## monoclinic ordered Rb<sub>2</sub>MgI<sub>0.5</sub>Cl<sub>0.5</sub>Br<sub>3</sub> in C2/m
LDA results
remark: doubtful: it includes the strain energy of another functional's geometry
mixing energy relative to Rb<sub>2</sub>MgClBr<sub>3</sub> and Rb<sub>2</sub>MgIBr<sub>3</sub> in the Immm structure: -1.267 meV per atom